First-principles data

| Compound | Case | Functional | Remark | Core-level Ni 2p3/2 binding-energy shift (relative to the substrate's own line) [eV] | Initial-state part of the Ni 2p3/2 shift (relative to the substrate's own line) [eV] | Final-state (screening) part of the Ni 2p3/2 shift (relative to the substrate's own line) [eV] |
|---|---|---|---|---|---|---|
| bare (010) surface of NiSi (space group Pnma, b < a and b < c) | surface Ni atom (bonded to 3 Si, and to Si of the adsorbate; 0.1 Å below the adsorbate-free surface's top heavy atom) beside intact adsorbed SiH2, surface coverage 0.89 nm⁻² | r2SCAN ΔSCF on r2SCAN+rVV10 geometries | its lab check passed, but had no case like this; the thin slab distorts; the surface is metastable, as it has a lower form; at best metastable, as a reacted form is lower; a bond of the surface opens | -0.68 | -0.72 | 0.04 |